Calculated properties

According to PBEsol+DMFT at 600 K with a fixed double counting, VSb [Cmcm] (double counting: fixed, kelvin: 600) has a spectral weight on magnetic ions normalised to the total at the poorer edge of the DMFT energy gap, assigned 0 if there is no gap or a broad band sets it of 0.0 %.
At the PBEsol+DMFT at 600 K with a fixed double counting level, VMnFeAl [F-43m] (double counting: fixed, kelvin: 600) shows a spectral weight on magnetic ions normalised to the total at the poorer edge of the DMFT energy gap, assigned 0 if there is no gap or a broad band sets it of 0.0 %.
According to PBEsol+DMFT at 600 K, TiOF [Pmn21] (double counting: following, kelvin: 600) has a spectral weight on magnetic ions normalised to the total at the poorer edge of the DMFT energy gap, assigned 0 if there is no gap or a broad band sets it of 93 %.
According to PBEsol+DMFT at 600 K with a fixed double counting, LuMn2SiC [Cmcm] (double counting: fixed, kelvin: 600) has a spectral weight on magnetic ions normalised to the total at the poorer edge of the DMFT energy gap, assigned 0 if there is no gap or a broad band sets it of 0.0 % and a DMFT lasting moment m averaged over the Mn sites of 1.0 μ_B.